Computed values

HZO (#7), substitutional Ti impurity at the Hf site complexed with H at an interstitial site (Ti_{Hf}–H_{i}), polar orthorhombic phase, Hf and Zr in alternate (001) planes, charge -3, spin 1, about C1 symmetry, nucleus: Zr with 7 O at 2.07 to 2.34 Å, 3.4 Å from the atom with the most spin by PBEsol on HSE06 geometries (remark: hardly checked against measurements for such a metal; the isotropic part lacks core polarization) => axial hyperfine parameter b of ⁹¹Zr (defined by A∥ = a + 2b) -0.69 MHz
monoclinic zirconia, substitutional Al impurity at the Zr site complexed with a substitutional Cl impurity at the O site (Al_{Zr}–Cl_{O}), charge -1, spin 1/2, on the O site with 3 Zr at a mean 2.09 Å, about C1 symmetry, nucleus: Zr with 7 O at 2.05 to 2.30 Å, 3.29 Å from the atom with the most spin by PBEsol on HSE06 geometries (remark: hardly checked against measurements for such a metal; the orbital term is left out, and may be large; the isotropic part lacks core polarization) => axial hyperfine parameter b of ⁹¹Zr (defined by A∥ = a + 2b) -1.51 MHz